DFT results

Formula & Symmetry & System & Method & Remark & Magnetic moment per atom [μB/atom] \\
\hline
Co$_{5}$BiO$_{12}$ & No. 12 & - & PBE+D3(BJ) & doubtful & 0.09 \\
La$_{3}$TiAl$_{2}$O$_{9}$ & No. 65 & (001) biaxial strain, ε = +1.6% & LDA & - & 0.05 \\
VNBr & - & 2D sheet & RPBE & - & 0.33 \\
VW$_{2}$MoS$_{8}$ & No. 187 & - & PBE+D3(BJ) & - & 0.07 \\
Na2MnO2 & C2/c & - & PBE+U & - & 0.00 \\
PtMn & P4/mmm & - & PBEsol & not the ground state & 2.13 \\
Fe3CoMnNi & P4mm & - & LDA & doubtful & 0.53 \\
FeSe & P63mc & - & rev-vdW-DF2 & - & 0.61 \\